Relaxed structures from a DFT study of Mn substituting for Si at the (101) twin boundary in C54 TiSi2

They can include metastable forms and reference structures, such as a clean host or a free molecule. Learned potentials proposed many of the starting structures, and made any amorphous part.

A slab (MnSi111Ti56, net moment 2.2 μB), relaxed in r2SCAN with the first 20 atoms held:
168
Lattice="8.228 4.885 0 -8.228 4.885 0 0 0 39.89" pbc="T T F"
Ti 1.039 1.684 16.907
Ti -5.15 4.126 16.907
Ti 3.078 4.126 16.907
Ti 1.039 6.569 16.907
Si 2.454 2.659 18.899
Ti -3.07 2.854 18.903
Si -0.406 2.855 18.904
Si -6.565 5.101 18.899
Si 1.663 5.101 18.899
Si -3.705 5.297 18.904
Ti -1.041 5.296 18.903
Si 4.523 5.297 18.904
Ti 7.187 5.296 18.903
Si 2.454 7.544 18.899
Ti -3.07 7.739 18.903
Si -0.406 7.74 18.904
Ti 1.041 1.681 20.889
Ti -5.151 4.123 20.889
Ti 3.077 4.123 20.889
Ti 1.041 6.566 20.889
Mn -5.775 6.175 6.232
Si 4.329 3.111 6.311
Si -0.391 0.705 6.445
Si 1.658 3.628 6.42
Ti -0.938 3.146 6.507
Si -3.61 3.179 6.537
Ti -2.931 5.624 6.478
Si -0.246 5.615 6.521
Ti 5.19 5.575 6.49
Si 2.565 5.87 6.484
Ti -1.149 8.041 6.51
Si 1.392 8.749 6.605
Si -1.763 1.875 8.545
Ti 1 1.923 8.504
Ti -5.113 4.341 8.473
Ti 3.108 4.333 8.515
Si -4.423 6.767 8.457
Ti 1.042 6.846 8.451
Si 3.807 6.787 8.514
Si -2.298 4.315 8.551
Si 5.848 4.323 8.558
Si 0.337 4.38 8.576
Si -1.764 6.763 8.569
Si 0.224 9.248 8.655
Ti -1.036 0.621 10.628
Ti -3.075 3.069 10.621
Si -0.295 3.06 10.635
Si 2.359 3.081 10.604
Ti 5.126 3.057 10.616
Si -6.467 5.53 10.604
Si -3.819 5.503 10.602
Ti -1.03 5.503 10.637
Si 1.755 5.543 10.595
Si 4.408 5.515 10.627
Si 2.383 7.978 10.601
Si -0.306 7.936 10.663
Si -2.368 1.8 12.702
Si 0.316 1.794 12.702
Si -4.418 4.238 12.688
Si -1.749 4.238 12.705
Ti 1.031 4.238 12.699
Si 3.803 4.237 12.695
Si 6.475 4.242 12.704
Ti -5.141 6.679 12.7
Si -2.367 6.682 12.697
Si 0.322 6.676 12.712
Ti 3.086 6.68 12.702
Ti 1.036 9.121 12.701
Si -0.305 0.522 14.764
Si 1.758 2.944 14.788
Si -3.811 2.965 14.764
Ti -1.03 2.961 14.773
Si 4.418 2.965 14.766
Si -5.87 5.387 14.79
Ti -3.082 5.406 14.771
Si -0.306 5.406 14.77
Si 2.355 5.386 14.789
Ti 5.144 5.404 14.771
Ti -1.031 7.847 14.771
Si 1.763 7.831 14.793
Si -1.756 1.69 16.836
Si -2.355 4.133 16.835
Si 5.873 4.133 16.835
Si -1.757 6.576 16.836
Si 0.293 4.123 16.863
Si -4.403 6.566 16.862
Si 3.825 6.566 16.863
Si 0.292 9.009 16.861
Si 0.292 4.121 20.943
Si -4.402 6.564 20.943
Si 3.826 6.564 20.944
Si 0.291 9.007 20.943
Si -1.756 1.69 20.973
Si -2.354 4.132 20.973
Si 5.874 4.132 20.973
Si -1.756 6.575 20.972
Si -0.306 0.525 23.038
Si 1.76 2.939 23.003
Si -3.806 2.968 23.038
Ti -1.03 2.966 23.039
Si 4.423 2.968 23.037
Si -5.871 5.382 23.004
Ti -3.08 5.408 23.04
Si -0.305 5.409 23.036
Si 2.357 5.382 23.004
Ti 5.147 5.408 23.038
Ti -1.029 7.85 23.038
Si 1.762 7.825 23.003
Si -2.361 1.805 25.114
Si 0.313 1.788 25.108
Si -4.418 4.233 25.109
Si -1.747 4.249 25.119
Ti 1.033 4.227 25.085
Si 3.806 4.231 25.108
Si 6.476 4.249 25.112
Ti -5.141 6.672 25.085
Si -2.363 6.691 25.119
Si 0.314 6.67 25.103
Ti 3.088 6.672 25.085
Ti 1.032 9.113 25.084
Ti -1.032 0.63 27.203
Ti -3.086 3.075 27.2
Si -0.308 3.071 27.18
Si 2.375 3.061 27.173
Ti 5.149 3.077 27.21
Si -6.472 5.503 27.167
Si -3.804 5.52 27.191
Ti -1.026 5.521 27.211
Si 1.75 5.495 27.17
Si 4.429 5.513 27.182
Si 2.365 7.941 27.168
Si -0.32 7.953 27.162
Ti -5.146 4.34 29.244
Ti 1.033 6.771 29.24
Si 3.805 6.772 29.235
Si 0.302 9.198 29.204
Si -1.759 1.93 29.283
Ti 1.039 1.892 29.25
Si 0.297 4.33 29.257
Ti 3.082 4.333 29.257
Si -2.355 4.367 29.28
Si 5.853 4.38 29.309
Si -4.392 6.787 29.272
Si -1.736 6.831 29.321
Si -0.198 0.725 31.192
Si -3.88 3.177 31.291
Si 1.772 3.166 31.341
Si -5.863 5.619 31.321
Si -0.301 5.638 31.335
Si 2.321 5.608 31.314
Si 1.739 8.05 31.314
Ti -1.039 3.153 31.424
Si 4.46 3.174 31.404
Ti -3.079 5.587 31.386
Ti 5.128 5.656 31.423
Ti -1.048 8.107 31.5
Si 3.643 4.477 33.318
Si 6.902 5.421 33.3
Ti 3.057 2.011 33.401
Si -2.736 2.566 33.438
Ti -7.159 4.476 33.359
Si -4.592 4.478 33.37
Ti 1.065 4.488 33.386
Si -1.494 4.69 33.446
Si 0.341 6.925 33.394
Ti 2.979 6.91 33.378
Si 0.528 2.089 33.505
Si -2.579 6.863 33.533

A slab (MnSi111Ti56, net moment 1.6 μB), relaxed in r2SCAN with the first 20 atoms held:
168
Lattice="8.228 4.885 0 -8.228 4.885 0 0 0 39.89" pbc="T T F"
Ti 1.039 1.684 16.907
Ti -5.15 4.126 16.907
Ti 3.078 4.126 16.907
Ti 1.039 6.569 16.907
Si 2.454 2.659 18.899
Ti -3.07 2.854 18.903
Si -0.406 2.855 18.904
Si -6.565 5.101 18.899
Si 1.663 5.101 18.899
Si -3.705 5.297 18.904
Ti -1.041 5.296 18.903
Si 4.523 5.297 18.904
Ti 7.187 5.296 18.903
Si 2.454 7.544 18.899
Ti -3.07 7.739 18.903
Si -0.406 7.74 18.904
Ti 1.041 1.681 20.889
Ti -5.151 4.123 20.889
Ti 3.077 4.123 20.889
Ti 1.041 6.566 20.889
Si -5.646 5.58 6.353
Si -0.524 5.703 6.379
Si 2.74 6.171 6.447
Si 1.499 8.294 6.443
Si -0.333 0.769 6.491
Si -3.635 3.206 6.519
Ti -1.066 3.205 6.527
Ti -3.054 5.625 6.485
Ti 5.254 5.64 6.506
Ti -1.061 8.102 6.498
Si 4.588 3.207 6.57
Si 1.329 4.15 6.588
Ti 1.052 1.946 8.393
Ti -5.145 4.312 8.507
Ti 3.104 4.38 8.471
Si -4.457 6.784 8.482
Si -1.767 6.78 8.542
Ti 1.043 6.762 8.468
Si 0.306 9.248 8.549
Si -1.735 1.894 8.569
Si -2.361 4.349 8.562
Si 5.911 4.338 8.57
Si 3.882 6.788 8.594
Si 0.201 4.335 8.693
Ti -1.028 0.617 10.64
Ti -3.079 3.071 10.637
Si 2.378 3.103 10.587
Ti 5.148 3.064 10.622
Si -3.832 5.519 10.615
Ti -1.033 5.509 10.629
Si 1.763 5.537 10.613
Si -6.487 5.552 10.574
Si -0.293 7.947 10.628
Si 2.359 7.974 10.617
Si -0.297 3.044 10.683
Si 4.426 5.503 10.651
Si -2.361 1.794 12.706
Si 0.324 1.79 12.72
Si -4.42 4.241 12.692
Si -1.752 4.241 12.707
Ti 1.036 4.235 12.7
Si 3.802 4.234 12.7
Si 6.481 4.234 12.705
Ti -5.146 6.682 12.694
Si -2.371 6.684 12.701
Si 0.313 6.679 12.702
Ti 3.089 6.68 12.704
Ti 1.031 9.127 12.692
Si -0.305 0.518 14.772
Si 1.764 2.948 14.793
Si -3.811 2.966 14.766
Ti -1.029 2.961 14.774
Si 4.42 2.964 14.767
Si -5.87 5.389 14.788
Ti -3.082 5.405 14.773
Si -0.304 5.406 14.767
Si 2.357 5.389 14.791
Ti 5.145 5.405 14.773
Ti -1.03 7.845 14.774
Si 1.759 7.832 14.787
Si -1.757 1.691 16.837
Si -2.355 4.133 16.836
Si 5.874 4.132 16.836
Si -1.757 6.575 16.837
Si 0.293 4.123 16.862
Si -4.403 6.565 16.863
Si 3.825 6.566 16.863
Si 0.293 9.007 16.864
Si 0.292 4.122 20.944
Si -4.402 6.564 20.944
Si 3.826 6.564 20.943
Si 0.292 9.007 20.944
Si -1.756 1.691 20.973
Si -2.354 4.133 20.973
Si 5.874 4.133 20.973
Si -1.756 6.575 20.973
Si -0.305 0.526 23.04
Si 1.76 2.936 23.004
Si -3.807 2.97 23.039
Ti -1.03 2.967 23.038
Si 4.422 2.967 23.039
Si -5.87 5.38 23.005
Ti -3.079 5.409 23.04
Si -0.304 5.41 23.039
Si 2.357 5.378 23.004
Ti 5.146 5.408 23.041
Ti -1.029 7.85 23.039
Si 1.763 7.823 23.004
Si -2.358 1.805 25.117
Si 0.314 1.789 25.111
Si -4.415 4.233 25.114
Ti 1.035 4.226 25.084
Si 3.808 4.228 25.111
Si 6.479 4.248 25.115
Si -1.746 4.252 25.119
Ti -5.141 6.673 25.087
Si -2.368 6.693 25.123
Si 0.315 6.67 25.105
Ti 3.091 6.668 25.079
Ti 1.03 9.114 25.082
Ti -1.03 0.632 27.202
Ti -3.084 3.077 27.201
Si -0.303 3.077 27.188
Si 2.381 3.057 27.184
Ti 5.145 3.076 27.222
Si -6.462 5.501 27.168
Si -3.814 5.523 27.212
Ti -1.029 5.524 27.207
Si 1.753 5.492 27.167
Si 4.434 5.513 27.184
Si 2.361 7.928 27.153
Si -0.32 7.956 27.167
Ti 1.04 1.918 29.242
Ti -5.151 4.304 29.213
Ti 1.042 6.775 29.237
Si 3.806 6.763 29.237
Si 0.325 9.204 29.214
Si -1.742 1.922 29.293
Si 0.309 4.345 29.265
Ti 3.091 4.341 29.27
Si -2.35 4.367 29.279
Si 5.857 4.383 29.311
Si -1.741 6.834 29.316
Si -4.436 6.748 29.365
Si -0.071 0.715 31.206
Si -3.89 3.218 31.279
Si -0.281 5.655 31.338
Si 2.325 5.668 31.325
Si 1.733 8.129 31.285
Ti -1.033 3.164 31.417
Si 1.804 3.239 31.354
Ti -2.987 5.602 31.406
Mn -5.796 5.708 31.401
Ti 5.128 5.674 31.412
Si 4.444 3.169 31.451
Ti -1.056 8.116 31.481
Si 0.62 2.073 33.294
Si -4.577 4.565 33.309
Si 3.677 4.569 33.333
Si 6.918 5.437 33.261
Si -2.746 2.591 33.425
Ti -7.135 4.465 33.396
Ti 1.096 4.536 33.418
Si 0.302 6.942 33.393
Ti 2.97 6.973 33.401
Ti 3.121 2.14 33.548
Si -1.46 4.674 33.467
Si -2.516 6.821 33.611

A slab (MnSi111Ti56, net moment 3.6 μB), relaxed in r2SCAN with the first 20 atoms held:
168
Lattice="8.228 4.885 0 -8.228 4.885 0 0 0 39.89" pbc="T T F"
Ti 1.039 1.684 16.907
Ti -5.15 4.126 16.907
Ti 3.078 4.126 16.907
Ti 1.039 6.569 16.907
Si 2.454 2.659 18.899
Ti -3.07 2.854 18.903
Si -0.406 2.855 18.904
Si -6.565 5.101 18.899
Si 1.663 5.101 18.899
Si -3.705 5.297 18.904
Ti -1.041 5.296 18.903
Si 4.523 5.297 18.904
Ti 7.187 5.296 18.903
Si 2.454 7.544 18.899
Ti -3.07 7.739 18.903
Si -0.406 7.74 18.904
Ti 1.041 1.681 20.889
Ti -5.151 4.123 20.889
Ti 3.077 4.123 20.889
Ti 1.041 6.566 20.889
Si -5.646 5.58 6.353
Si -0.525 5.703 6.379
Si 2.74 6.172 6.446
Si 1.498 8.294 6.443
Si -0.333 0.769 6.491
Si -3.635 3.206 6.519
Ti -1.066 3.205 6.527
Ti -3.055 5.625 6.484
Ti 5.254 5.639 6.506
Ti -1.062 8.102 6.498
Si 4.588 3.207 6.57
Si 1.329 4.151 6.588
Ti 1.052 1.946 8.393
Ti -5.146 4.311 8.507
Ti 3.104 4.38 8.471
Si -4.457 6.784 8.482
Si -1.767 6.78 8.542
Ti 1.043 6.762 8.468
Si 0.306 9.248 8.549
Si -1.735 1.894 8.569
Si -2.361 4.349 8.562
Si 5.911 4.338 8.569
Si 3.882 6.788 8.594
Si 0.2 4.334 8.694
Ti -1.028 0.617 10.64
Ti -3.079 3.071 10.636
Si 2.377 3.103 10.587
Ti 5.148 3.064 10.622
Si -3.832 5.519 10.615
Ti -1.033 5.509 10.629
Si 1.763 5.537 10.612
Si -6.487 5.552 10.574
Si -0.293 7.947 10.628
Si 2.359 7.974 10.616
Si -0.297 3.043 10.683
Si 4.426 5.503 10.651
Si -2.361 1.794 12.706
Si 0.324 1.79 12.72
Si -4.42 4.241 12.692
Si -1.752 4.242 12.707
Ti 1.036 4.235 12.7
Si 3.802 4.234 12.7
Si 6.481 4.234 12.704
Ti -5.146 6.682 12.694
Si -2.371 6.685 12.7
Si 0.312 6.679 12.702
Ti 3.089 6.68 12.704
Ti 1.031 9.126 12.692
Si -0.305 0.518 14.772
Si 1.763 2.947 14.793
Si -3.811 2.966 14.766
Ti -1.029 2.961 14.774
Si 4.42 2.964 14.766
Si -5.87 5.389 14.787
Ti -3.083 5.405 14.773
Si -0.304 5.406 14.766
Si 2.357 5.389 14.791
Ti 5.145 5.405 14.773
Ti -1.03 7.845 14.774
Si 1.759 7.832 14.787
Si -1.757 1.69 16.836
Si -2.354 4.133 16.836
Si 5.874 4.132 16.835
Si -1.757 6.575 16.836
Si 0.293 4.123 16.861
Si -4.403 6.565 16.863
Si 3.825 6.566 16.862
Si 0.293 9.008 16.864
Si 0.292 4.121 20.943
Si -4.403 6.563 20.944
Si 3.827 6.564 20.944
Si 0.291 9.007 20.944
Si -1.756 1.691 20.974
Si -2.355 4.133 20.973
Si 5.875 4.133 20.973
Si -1.756 6.575 20.973
Si -0.305 0.526 23.041
Si 1.759 2.938 23.003
Si -3.806 2.969 23.039
Ti -1.031 2.968 23.04
Si 4.423 2.968 23.037
Si -5.87 5.38 23.006
Ti -3.079 5.408 23.041
Si -0.306 5.41 23.039
Si 2.357 5.38 23.003
Ti 5.147 5.408 23.04
Si 1.761 7.823 23.003
Ti -1.031 7.85 23.038
Si -2.361 1.81 25.116
Si 0.311 1.788 25.112
Si -4.418 4.233 25.114
Ti 1.034 4.224 25.082
Si 3.803 4.231 25.105
Si -1.745 4.253 25.122
Si 6.475 4.251 25.111
Ti -5.141 6.672 25.088
Si -2.365 6.693 25.122
Si 0.314 6.67 25.104
Ti 3.086 6.672 25.083
Ti 1.031 9.111 25.083
Ti -1.034 0.631 27.197
Ti -3.077 3.083 27.211
Si -0.298 3.079 27.198
Si 2.377 3.058 27.173
Ti 5.156 3.074 27.223
Si -6.47 5.499 27.163
Si -3.812 5.522 27.195
Ti -1.038 5.525 27.214
Si 1.743 5.484 27.165
Si 4.432 5.515 27.175
Si 2.364 7.94 27.166
Si -0.325 7.955 27.168
Ti 1.045 1.886 29.246
Ti 1.045 6.78 29.211
Si 3.801 6.776 29.228
Si 0.274 9.207 29.209
Si -1.743 1.93 29.279
Ti -5.159 4.343 29.253
Si 0.298 4.317 29.291
Ti 3.089 4.338 29.254
Si -2.336 4.372 29.331
Si 5.853 4.381 29.324
Si -4.382 6.791 29.282
Si -1.697 6.815 29.402
Si -0.166 0.764 31.188
Si -3.937 3.178 31.27
Si 1.704 3.201 31.341
Si -5.878 5.632 31.328
Si 2.269 5.61 31.312
Mn -0.316 5.68 31.289
Si 1.651 8.031 31.342
Ti -1.056 3.119 31.442
Si 4.438 3.2 31.398
Ti -3.155 5.602 31.408
Ti 5.107 5.679 31.425
Ti -1.087 8.224 31.55
Si 3.647 4.493 33.325
Si 6.899 5.508 33.263
Ti 3.044 2.032 33.394
Si -2.781 2.71 33.384
Ti -7.173 4.519 33.384
Si -4.632 4.493 33.388
Ti 1.073 4.528 33.437
Si -1.442 4.86 33.385
Ti 2.963 6.924 33.387
Si 0.298 6.968 33.358
Si 0.511 2.134 33.525
Si -2.58 6.996 33.488

A slab (MnSi111Ti56, net moment 2.2 μB), relaxed in r2SCAN with the first 20 atoms held:
168
Lattice="8.228 4.885 0 -8.228 4.885 0 0 0 39.89" pbc="T T F"
Ti 1.039 1.684 16.907
Ti -5.15 4.126 16.907
Ti 3.078 4.126 16.907
Ti 1.039 6.569 16.907
Si 2.454 2.659 18.899
Ti -3.07 2.854 18.903
Si -0.406 2.855 18.904
Si -6.565 5.101 18.899
Si 1.663 5.101 18.899
Si -3.705 5.297 18.904
Ti -1.041 5.296 18.903
Si 4.523 5.297 18.904
Ti 7.187 5.296 18.903
Si 2.454 7.544 18.899
Ti -3.07 7.739 18.903
Si -0.406 7.74 18.904
Ti 1.041 1.681 20.889
Ti -5.151 4.123 20.889
Ti 3.077 4.123 20.889
Ti 1.041 6.566 20.889
Si -5.646 5.58 6.353
Si -0.524 5.703 6.38
Si 2.739 6.171 6.447
Si 1.499 8.294 6.443
Si -0.333 0.769 6.491
Si -3.635 3.206 6.52
Ti -1.066 3.205 6.527
Ti -3.054 5.625 6.484
Ti 5.254 5.64 6.506
Ti -1.062 8.102 6.498
Si 4.588 3.207 6.57
Si 1.329 4.149 6.587
Ti 1.052 1.947 8.393
Ti -5.145 4.312 8.507
Ti 3.104 4.38 8.471
Si -4.457 6.784 8.482
Si -1.767 6.78 8.542
Ti 1.043 6.762 8.468
Si 0.306 9.248 8.549
Si -1.735 1.894 8.569
Si -2.361 4.349 8.562
Si 5.911 4.338 8.569
Si 3.882 6.788 8.593
Si 0.201 4.335 8.693
Ti -1.028 0.617 10.64
Ti -3.079 3.071 10.636
Si 2.378 3.103 10.587
Ti 5.148 3.065 10.622
Si -3.832 5.519 10.615
Ti -1.033 5.509 10.629
Si 1.763 5.537 10.613
Si -6.487 5.553 10.574
Si -0.293 7.947 10.629
Si 2.359 7.974 10.617
Si -0.297 3.044 10.683
Si 4.426 5.503 10.651
Si -2.361 1.795 12.706
Si 0.324 1.79 12.72
Si -4.42 4.242 12.692
Si -1.752 4.242 12.707
Ti 1.036 4.235 12.7
Si 3.802 4.235 12.7
Si 6.481 4.234 12.705
Ti -5.146 6.682 12.694
Si -2.371 6.685 12.701
Si 0.313 6.679 12.702
Ti 3.089 6.681 12.704
Ti 1.031 9.127 12.692
Si -0.305 0.518 14.772
Si 1.763 2.948 14.793
Si -3.811 2.967 14.766
Ti -1.029 2.962 14.774
Si 4.42 2.964 14.767
Si -5.87 5.389 14.787
Ti -3.082 5.405 14.773
Si -0.304 5.407 14.767
Si 2.357 5.389 14.791
Ti 5.145 5.405 14.773
Ti -1.03 7.845 14.774
Si 1.76 7.832 14.787
Si -1.758 1.691 16.837
Si -2.354 4.133 16.836
Si 5.874 4.132 16.836
Si -1.756 6.575 16.837
Si 0.293 4.123 16.862
Si -4.403 6.565 16.863
Si 3.824 6.566 16.863
Si 0.293 9.008 16.864
Si 0.291 4.122 20.944
Si -4.402 6.564 20.944
Si 3.826 6.564 20.944
Si 0.292 9.007 20.944
Si -1.756 1.69 20.972
Si -2.354 4.133 20.973
Si 5.873 4.132 20.973
Si -1.756 6.576 20.973
Si -0.304 0.526 23.037
Si 1.761 2.941 23.004
Si -3.806 2.969 23.038
Ti -1.03 2.966 23.038
Si 4.422 2.969 23.039
Si -5.87 5.383 23.005
Ti -3.081 5.41 23.038
Si -0.305 5.412 23.04
Si 2.357 5.383 23.005
Ti 5.148 5.409 23.038
Si 1.76 7.826 23.005
Ti -1.03 7.852 23.038
Si -2.361 1.805 25.116
Si 0.314 1.79 25.104
Si -4.418 4.235 25.11
Ti 1.034 4.232 25.087
Si 3.809 4.234 25.109
Si 6.481 4.248 25.117
Si -1.751 4.251 25.112
Ti -5.142 6.675 25.087
Si -2.364 6.691 25.117
Si 0.313 6.676 25.11
Ti 3.088 6.674 25.087
Ti 1.033 9.116 25.086
Ti -1.027 0.637 27.205
Ti -3.084 3.079 27.201
Si -0.319 3.073 27.169
Si 2.37 3.063 27.177
Ti 5.143 3.077 27.203
Si -6.476 5.504 27.169
Si -3.808 5.52 27.195
Ti -1.033 5.519 27.202
Si 1.756 5.508 27.17
Si 4.427 5.518 27.187
Si -0.311 7.96 27.181
Si 2.371 7.95 27.172
Ti 1.034 1.891 29.242
Si 0.309 4.324 29.223
Si -1.751 1.941 29.3
Ti -5.152 4.343 29.259
Ti 3.103 4.332 29.264
Si -2.381 4.376 29.294
Si 5.871 4.363 29.292
Si -4.407 6.778 29.284
Si -1.758 6.812 29.291
Ti 1.04 6.779 29.251
Si 3.823 6.789 29.259
Si 0.298 9.218 29.252
Si -0.219 5.643 31.229
Si -0.334 0.775 31.31
Si 1.765 3.153 31.314
Si -5.927 5.591 31.332
Si 2.383 5.599 31.325
Si 1.764 8.037 31.339
Si -3.806 3.182 31.37
Ti -1.04 3.242 31.442
Si 4.425 3.162 31.43
Ti -3.113 5.622 31.419
Ti 5.123 5.614 31.377
Ti -0.997 8.09 31.39
Si -4.618 4.455 33.349
Si -1.387 5.153 33.281
Si 0.253 2.007 33.365
Ti 2.933 2.016 33.406
Si -2.567 2.269 33.405
Ti -7.287 4.424 33.379
Ti 1.152 4.433 33.374
Si 0.397 6.868 33.443
Ti 3.039 6.852 33.395
Si 6.575 4.913 33.469
Si 3.898 4.389 33.578
Mn -2.451 7.462 33.656
